Simulation summary

compound & space group & case & functional & surface energy [J/m2] \\
\hline
TaMo2Be2 & P4/mbm & (221) surface & r2SCAN & 3.5 \\